First-principles data

pristine Ge(001)(2×1), band of the Ge-H stretch of GeH bonded to three Ge (one mode per cell) at the reacting site after the step AsH3(g) → AsH2* + H* (at the two atoms of one dimer (bare Ge and bare Ge)), lateral cell size 2.6 nm² by r2SCAN+rVV10 (remark: not checked against measurements; the product may have lower forms) -> integrated IR absorption intensity per cell, polarised along the surface normal 20 km/mol
alpha-cristobalite SiO2 (101) surface carrying 4.9 × 10¹⁴ single silanols/cm², band of the O-C stretch of CH3 bonded to O (the 2nd highest in wavenumber of 3 such; one mode per cell) at the reacting site before the step O-Hf(OMe)3* + H2O → O-Hf(OH)(OMe)2* + MeOH (earlier: Hf(OMe)4 monomer binds at O-H and loses OMe as MeOH), lateral cell size 1.6 nm² by DFT (PBEsol) (remark: not checked against measurements) -> integrated IR absorption intensity per cell, polarised along the surface normal 7.5 km/mol
hydrogen-terminated Si0.5Ge0.5(100) (2×1 reconstruction, one hydrogen atom at each end of every dimer), band of the Ge-H stretch of GeH bonded to three Si (one mode per cell) at the reacting site before the step Si-H* + Hf(NEtMe)4 → Si-Hf(NEtMe)3* + HNEtMe, lateral cell size 1.2 nm² by rev-vdW-DF2 (remark: not checked against measurements; one random arrangement of the alloy) -> integrated IR absorption intensity per cell, polarised along the surface normal 31 km/mol
α-Al2O3(0001) (hydroxylated, bridging OH: 15.3 nm⁻²), band of the Si-N stretch of N bonded to two C and Si (one mode per cell) at the reacting site before the step O-H* + O-SiMe2(NMe2)* → (O)2SiMe2* + HNMe2 (earlier: SiMe2(NMe2)2 binds at O-H and loses NMe2 as HNMe2), lateral cell size 1.4 nm² by r2SCAN+rVV10 (remark: not checked against measurements; less sure, as it couples to atoms that were held) -> integrated IR absorption intensity per cell, polarised along the surface normal 5.9 km/mol
GaAs(110) surface with each top-layer Ga capped by one OH and each top-layer As by one H, band of the O-H stretch of OH bonded to Ga (2 modes per cell) at the reacting site after the step O-H* + MoO2Cl2 → O-MoO2Cl* + HCl, lateral cell size 1.4 nm² by DFT (PBEsol) (remark: not checked against measurements; the product may have lower forms) -> integrated IR absorption intensity per cell, polarised along the surface normal 44 km/mol
otherwise H-covered Si(110), band of the Si-H stretch of SiH bonded to three Si (4 modes per cell) beside the reacting site before the step GaCl3(g) → GaCl2* + Cl* (at two bonded surface atoms (bare Si and bare Si)), 1.3 nm² cell by rev-vdW-DF2 (remark: not checked against measurements) -> integrated IR absorption intensity per cell, polarised along the surface normal 37 km/mol
bare Ru(0001), band of the bend of CH bonded to two C and Ru (mixed with the C-C stretch of CH bonded to two C and Ru; the 4th highest in wavenumber of 7 such; 6 modes per cell) at the reacting site after the step RuCp2 → Ru(C5H5)* + C5H5*, 1.0 nm² cell by DFT (PBEsol) (remark: not checked against measurements; the product may have lower forms) -> integrated IR absorption intensity per cell, polarised along the surface normal 1.3 km/mol
GaN(10-10) surface with each top-layer Ga capped by one NH2 and each top-layer N by one H, band of the wag of NH2 bonded to Ga (2 modes per cell) at the reacting site before the step N-H* + SiMe3(NMe2) → N-SiMe3* + HNMe2, lateral cell size 1.0 nm² by rev-vdW-DF2 (remark: not checked against measurements) -> integrated IR absorption intensity per cell, polarised along the surface normal 10 km/mol
β-Si3N4(0001) with 6.0 NH2 and 6.0 NH per nm², band of the antisymmetric deformation of CH3 bonded to C (mixed with the antisymmetric deformation of CH3 bonded to N; 3 modes per cell) at the reacting site before the step N-Hf(NH2)(NEtMe)2* + NH3 → N-Hf(NH2)2(NEtMe)* + HNEtMe (earlier: Hf(NEtMe)4 binds at N-H and loses NEtMe as HNEtMe, then NH3 replaces the grafted group's NEtMe with NH2, releasing HNEtMe), 1.5 nm² cell by r2SCAN+rVV10 (remark: not checked against measurements) -> integrated IR absorption intensity per cell, polarised along the surface normal 7.5 km/mol
zinc-blende ZnS(110), with one H2S for each top Zn, a third of them split into SH and H, band of the antisymmetric Hf-Cl stretch of Cl bonded to Hf (one mode per cell) at the reacting site after the step S-H* + HfCl4 → S-HfCl3* + HCl, 1.2 nm² cell by r2SCAN+rVV10 (remark: not checked against measurements; the product may have lower forms) -> integrated IR absorption intensity per cell, polarised along the surface normal 4.2 km/mol
bare (100) facet of MgO, band of the C-H stretch of CH3 bonded to N (the 3rd highest in wavenumber of 3 such; 2 modes per cell) at the reacting site after the step SiMe3(NMe2) → SiMe3* + NMe2*, lateral cell size 1.4 nm² by r2SCAN+rVV10 (remark: not checked against measurements; the product may have lower forms) -> integrated IR absorption intensity per cell, polarised along the surface normal 60 km/mol
clean Si0.25Ge0.75(001)-2×1, band of the symmetric P-H stretch of PH2 bonded to Si (one mode per cell) at the reacting site after the step PH3(g) → PH2* + H* (at the two atoms of one dimer (bare Si and bare Si)), 2.5 nm² cell by DFT (PBEsol) (remark: not checked against measurements; the product may have lower forms; rough, from few k-points) -> sum of the two in-plane components of the infrared intensity per cell 6.4 km/mol